{"formula": "amorphous InGaZnO4", "case": "O atom (bonded to 2 In and 2 Zn; 3.21 Å from the defect) at interstitial H (charge -1; as a hydroxyl; nearest metals Zn at 2.4 Å, Zn at 2.6 Å, In at 2.8 Å, In at 2.8 Å and In at 2.9 Å)", "xc": "r2SCAN", "remark": "not checked against measurements; a learned potential made the glass; it may ionize in a larger cell; metals trap two of the electrons, and in HSE06 such forms are almost never as stable as charge +1; without the cell's charged background, about 0.2 eV higher per unit of positive charge; with the core hole its sign may differ", "initial-state O 1s binding-energy shift (relative to its element's mean in the defect-free film) [eV]": -0.37, "initial-state O 1s binding-energy shift (relative to the same atom without the defect) [eV]": 0.09}